Simulation summary

Fe8Co7Cu [Pm-3m] by r2SCAN => net magnetization 2.29 μ_B/atom
Rb4CsBr5 [#139] by r2SCAN+rVV10 => net magnetization 0.00 μ_B/atom